{"compound": "(110) bcc Mo surface", "system": "11.1 Å film", "method": "r2SCAN+D3(BJ)-ATM+SOC", "density of states N(E) averaged over approximately E_F ± 0.2 eV [states/eV per atom]": 0.729}
{"compound": "(100) tetragonal La2Bi surface", "space_group": "I4/mmm", "system": "6.9 Å film", "method": "AM05", "density of states N(E) averaged over approximately E_F ± 0.2 eV [states/eV per atom]": 1.568}
{"compound": "TaMo3N4", "system": "(10-10) film, about 7 Å thick, with As for the outermost N", "method": "r2SCAN+D3(BJ)+SOC", "density of states N(E) averaged over approximately E_F ± 0.2 eV [states/eV per atom]": 0.586}
{"compound": "Pd", "space_group": "Fm-3m", "system": "(001) surface, 17.7 Å film", "method": "PBEsol", "density of states N(E) averaged over approximately E_F ± 0.2 eV [states/eV per atom]": 2.232}
{"compound": "(110) cubic MgLiSn surface", "space_group": "F-43m", "system": "11.2 Å film", "method": "LDA", "density of states N(E) averaged over approximately E_F ± 0.2 eV [states/eV per atom]": 0.419}
{"compound": "Mn", "space_group": "Fm-3m", "method": "r2SCAN", "density of states N(E) averaged over approximately E_F ± 0.2 eV [states/eV per atom]": 1.312, "mean Fermi velocity ⟨v_F⟩ [10⁵ m/s]": 4.262}
{"compound": "monoclinic NbWS3Se", "space_group": "Cm", "system": "2D form, 2 layers", "method": "PBE+D3(BJ)", "density of states N(E) averaged over approximately E_F ± 0.2 eV [states/eV per atom]": 0.496}
{"compound": "AuAg3", "system": "(0001)-oriented film, about 9 Å thick, with Pd for the outermost Ag", "method": "PBEsol", "remark": "doubtful", "density of states N(E) averaged over approximately E_F ± 0.2 eV [states/eV per atom]": 0.437}
{"compound": "TiNbCN", "space_group": "P4/mmm", "system": "(110) surface, 4.3 Å film", "method": "r2SCAN", "density of states N(E) averaged over approximately E_F ± 0.2 eV [states/eV per atom]": 0.397}
{"compound": "(010) orthorhombic TiRuO4 surface", "space_group": "Cmmm", "system": "9.9 Å film", "method": "r2SCAN", "density of states N(E) averaged over approximately E_F ± 0.2 eV [states/eV per atom]": 0.285, "degree of spin polarisation around E_F [%]": -87.89, "largest local magnetic moment (spin contribution) [μ_B]": 1.172}
{"compound": "(111) γ′-Ni3Al surface", "space_group": "Pm-3m", "system": "6.1 Å film", "method": "optB88-vdW", "density of states N(E) averaged over approximately E_F ± 0.2 eV [states/eV per atom]": 1.031, "degree of spin polarisation around E_F [%]": -40.99, "largest local magnetic moment (spin contribution) [μ_B]": 0.273}
{"compound": "alpha-Zr", "space_group": "P63/mmc", "system": "(11-20) surface, 9.7 Å film", "method": "r2SCAN", "density of states N(E) averaged over approximately E_F ± 0.2 eV [states/eV per atom]": 0.810}
{"compound": "(010) orthorhombic PtPdSi2 surface", "space_group": "Pmc21", "system": "12.1 Å film", "method": "PBEsol", "density of states N(E) averaged over approximately E_F ± 0.2 eV [states/eV per atom]": 0.482}
{"compound": "(11-20) trigonal Hf2TiCN2 surface", "space_group": "P3m1", "system": "9.5 Å film", "method": "r2SCAN", "density of states N(E) averaged over approximately E_F ± 0.2 eV [states/eV per atom]": 0.352}
{"compound": "Ni3Ga", "system": "(111)-oriented film, about 8 Å thick, with Ge for the outermost Ga", "method": "RPBE", "density of states N(E) averaged over approximately E_F ± 0.2 eV [states/eV per atom]": 1.002, "degree of spin polarisation around E_F [%]": -44.51, "largest local magnetic moment (spin contribution) [μ_B]": 0.254}
{"compound": "monoclinic Ta6Mo", "space_group": "C2/m", "method": "PBEsol", "density of states N(E) averaged over approximately E_F ± 0.2 eV [states/eV per atom]": 1.089}